Simulation summary

formula	symmetry	system	method	remark	result
amorphous Ga-Zn-O with Ga:Zn = 2:1	-	O atom (bonded to 3 Ga; 2.88 Å from the defect) at interstitial H (charge -1; as H on metal; nearest metals Ga at 1.6 Å, Ga at 3.3 Å, Ga at 3.4 Å, Ga at 3.5 Å and Ga at 3.5 Å)	DFT (r2SCAN)	not checked against measurements; a learned potential made the glass; usually not the lowest form at this charge; without the cell's charged background, about 0.2 eV higher per unit of positive charge; with the core hole its sign may differ	initial-state contribution to the O 1s binding energy shift from the average over O atoms in the defect-free film -0.08 eV; initial-state O 1s core-level shift (CLS) from the same atom's binding energy in the pristine structure -0.06 eV
step Cu(acac)2* → Cu(acac)* + acac* on the (001) face of θ-CuAl2 with Al termination, precovered by 2.7 C2H5 adsorbates per nm²	-	1.83 nm² cell, acac: acetylacetonate	harmonic transition-state theory on RPBE//rev-vdW-DF2	the surface itself rearranges; it may split as it lands; the saddle has no imaginary mode on a rigid slab; an earlier saddle may be higher; may be too fast, as any rise to the separated fragments isn't counted	log10 k_fwd (s⁻¹) at 200 °C 9.9; log10 k_fwd (s⁻¹) at 300 °C 10.3; log10 k_fwd (s⁻¹) at 400 °C 10.6
the aqueous cleavage of the Al-O bond of [Al(OH)3-OSi(OH)3]⁻ (a cluster model of a silicate of Al) by HF with H3O⁺	-	3 further explicit waters, etchant at 1 mol/L, its parts already together, a path on which the metal first binds the new group	ωB97M-V/SMD//B3LYP-D4	this method missed its lab check; the metal has fewer neighbors than in many solids, so may react far more easily than its film; the metal may hold too few waters; ωB97M-V's barriers on metals are below measured ones; forms with a further bridge, which can be much lower, were left out	gas-phase electronic term ΔE‡_gas of the Gibbs energy of activation at 25 °C 92.1 kJ mol⁻¹; contribution of implicit solvation to the free energy of activation at 25 °C -46.7 kJ mol⁻¹; zero-point energy contribution to the Gibbs free energy of activation at 25 °C -4.3 kJ mol⁻¹; thermal enthalpy correction to ΔG‡ (excluding ZPE) at 25 °C -2.7 kJ mol⁻¹; entropic contribution (−TΔS‡) to the Gibbs free energy of activation at 25 °C 3.6 kJ mol⁻¹
bare Al(111) surface	-	surface Al atom (bonded to 4 Al, and to 2 N of the adsorbate; 0.5 Å above the adsorbate-free surface's top heavy atom) beside the adsorbed product of the step N2H4 → NH2* + NH2* (N2H4 dissociates at its N-N bond), adsorbed at an areal density of 0.91/nm²	RPBE ΔSCF on r2SCAN+rVV10 geometries	its lab check passed, but had no case like this; the product may have lower forms	BE(Al 2p3/2) relative to the Fermi edge with single-line experimental calibration 73.47 eV; Al 2p3/2 CLS relative to the substrate component 0.83 eV
amorphous In-Zn-O with In:Zn = 1:1	-	Zn atom (bonded to 4 O; 3.93 Å from the defect) at interstitial H (charge -1; as a hydroxyl; nearest metals Zn at 2.5 Å, In at 2.6 Å, In at 2.8 Å, Zn at 2.8 Å and In at 3.5 Å)	DFT (r2SCAN)	not checked against measurements; a learned potential made the glass; it may ionize in a larger cell; metals trap two of the electrons, and in HSE06 such forms are almost never as stable as charge +1; includes a lasting rearrangement of the glass; without the cell's charged background, about 0.2 eV higher per unit of positive charge; with the core hole its sign may differ	initial-state contribution to the Zn 1s binding energy shift from the average over Zn atoms in the defect-free film 0.10 eV; initial-state Zn 1s core-level shift (CLS) from the same atom's binding energy in the pristine structure 0.34 eV
single Au adatom on 1.5% biaxially tensile-strained Ti(0001)	-	-	RPBE	not checked against measurements	hopping barrier along the easiest diffusion direction 0.108 eV
(0001)-oriented AlN with three-quarters of a monolayer of fluorine atoms, referenced to the topmost aluminum layer	-	N atom (bonded to 2 H and C, and to Al of the surface; donating 2 H bonds to F) of intact adsorbed aniline, adsorbed at an areal density of 1.00/nm²	PBEsol ΔSCF on r2SCAN+rVV10 geometries	not checked against measurements; the slab has an unscreened polarization field; a bond of the surface opens	ΔE_B(N 1s) relative to N bound to 2 H and C in aniline vapor 1.61 eV
o-hafnia	#29	point defect N_O, O site with 4 Hf ligands, mean bond length 2.18 Å, net spin moment 0 μB when the charge is +5 and 1 μB when it is +4, metastable geometry at charge +5	DFT (r2SCAN)	it has rearranged away from the named sites; one charge is never the lowest (negative U); an unsure charge correction; one charge would lose its carrier to a band; a lower structure may be missing; the host itself traps this carrier about as well; this method missed its lab check	charge-state transition level (5+/4+) referenced to the VBM -0.46 eV; charge-state transition level (5+/4+) under the CBM 5.39 eV
a Si vacancy with added 4 H near the interface of amorphous SiO2 on amorphous InGaZnO4	-	1.8 Å into the amorphous SiO2 from interface 1	hybrid DFT (HSE06)	one site in one model; includes a wider rearrangement of the stack; this method missed its lab check	E(+2/+1) − E_V, with E_V of amorphous InGaZnO4 0.69 eV
a free-standing (110) film of 8 cation layers cut from monoclinic (P21/c) Hf0.5Zr0.5O2	-	Hf and Zr in alternate planes, with 3 NH3 taken up on each face per 38 Å² cell	r2SCAN+rVV10	not checked against measurements; some molecules are loosely bound and turn easily; sensitive to the arrangement of H	mean cation Bader charge Q_B in cation layer 7 from the higher-vacuum-level side 2.65 e; mean cation Bader charge Q_B in cation layer 8 from the higher-vacuum-level side 2.62 e
sigma-9 (114)[1-10] symmetric tilt grain boundary in bcc W containing Al	-	solute coverage of one atom per 0.85 nm²	RPBE	only its sign in r2SCAN was checked against measurements	Rice-Wang strengthening energy per solute atom (positive = strengthening, negative = embrittling), solute in its most stable site on either fracture surface -1.24 eV
Cu(acac) adsorbed on Al/Cu-terminated η2-CuAl(001) (axes b < c < a)	-	acac: acetylacetonate	r2SCAN+rVV10//rev-vdW-DF2	the same calculation in rev-vdW-DF2 missed its lab check	energy of formation from Cu(s), CH4(g), H2O(g) and H2(g) 4.07 eV
rhombohedral LAO	#167	V_O-Sr_La pair, charge +1, atom: Al with 5 O at 1.77 to 1.87 Å, 2.1 Å from the defect	r2SCAN ΔSCF	such values missed their lab check, which had only other elements	Al 2p BE shift vs. pristine crystal 0.18 eV; initial-state term of ΔE_B(Al 2p) (defective minus perfect crystal) 0.19 eV; screening contribution to the Al 2p binding-energy shift with respect to the pristine crystal -0.01 eV
α-AlF3(01-12) with one added AlF3 unit	-	ligand transfer F* + GeCl4 → Cl* + GeFCl3, which hands Cl to the added Al atom (originally bonded to 5 F), 1.92 nm² cell	RPBE//r2SCAN+rVV10	r2SCAN+rVV10 missed its lab check on barriers; a higher saddle may lie on the way; a lower path may exist; the barrier may be largely the molecule's release from another site; the product has a lower form	effective activation energy E_a,eff (largest uphill climb from any state to a later one, desorption included) 1.16 eV
α-cristobalite SiO2(101) surface with 4.9 single silanol groups per nm²	-	band of the O-H stretch of weakly hydrogen-bonded OH bonded to Si (the higher in wavenumber of 2 such; 2 modes per cell) at the reacting site before the step O-H* + Hf(NEt2)4 → O-Hf(NEt2)3* + HNEt2, simulation cell of 1.6 nm²	rev-vdW-DF2	-	mean length of the bonds involved in the stretch 0.976 angstrom
non-crystalline Al2O3 layer over a non-crystalline SiO2 underlayer	-	O atom (bonded to 2 Si at 1.69 to 1.73 Å and 1 Al at 1.92 Å; 5.0 Å from the defect's centre; 2.6 Å into the amorphous SiO2 from the interface) at an O vacancy (charge +2; 0.5 Å into the amorphous Al2O3 from the interface) in a stack	r2SCAN ΔSCF on HSE06 geometries	atoms' shifts narrowly missed their lab check; one small model of the interface; includes a wider rearrangement of the stack	O 1s chemical shift relative to the same atom in the absence of the defect 2.30 eV